crystal	space group	method	remark	net moment [μB per atom]
cesium sodium manganese chloride Cs2NaMnCl6	P4/mmm, No. 123	r²SCAN+U+rVV10	-	0.00
rubidium terbium sulfide Rb3TbS3	C2/m, No. 12	DFT (r2SCAN)	4f moments left out	0.00
La-Sc-Ir compound LaScIr4	F-43m, No. 216	DFT (r2SCAN)	-	0.00
KTaS3	Pna21	r²SCAN+rVV10	-	0.00
lutetium nickel germanide Lu2NiGe6	Amm2, No. 38	DFT (r2SCAN)	-	0.00
Ba2NF	R-3m, No. 166	DFT (r2SCAN)	-	0.00
Nd3SbO7	Cmcm	r²SCANh	4f moments left out	0.00
K3FeBrF5	P4/m, No. 83	r²SCAN+U	-	0.00
lithium aluminum sulfate	P-4, No. 81	PBE0	-	0.00
scandium zirconium silicide Sc2Zr3Si3	P6_3/mcm, No. 193	DFT (PBE)	-	0.00
TlBaPO4	Pnma, No. 62	HSEsol	-	0.00
gadolinium thorium telluride GdThTe6	Amm2, No. 38	r²SCAN+rVV10	-	0.00
lanthanum gold sulfide LaAuS	Pnma, No. 62	DFT (PBE)	-	0.00
Sr-Ca-Ni-Sn compound SrCaNi8Sn4	I422, No. 97	DFT (r2SCAN)	-	0.00
YThB8	Cmmm	DFT (r2SCAN)	-	0.00
rubidium strontium calcium chloride RbSrCaCl5	P2_1/c, No. 14	r²SCAN+rVV10	-	0.00
cobalt manganese nitride CoMnN2	R3m, No. 160	DFT (r2SCAN)	-	0.00
LaCuMgS3	Cmcm	r²SCAN+rVV10	-	0.00
Cs5CoCl4F4	P4/mmm, No. 123	r²SCAN+U	-	0.00
lithium scandium titanium oxide LiScTiO4	P2/c, No. 13	DFT (r2SCAN)	-	0.00
sodium strontium rhodium oxide NaSr2RhO6	P2_1/c, No. 14	DFT (PBEsol)	the magnetic order is undecided	0.00
lithium manganese ruthenium bromide LiMnRuBr6	P-31c, No. 163	r²SCAN+U+rVV10	-	0.00
Cu2SnBr2Cl4	P1, No. 1	hybrid DFT (HSE06)	-	0.00
aluminum molybdenum chloride AlMoCl6	C2/m, No. 12	r²SCAN+rVV10	-	0.00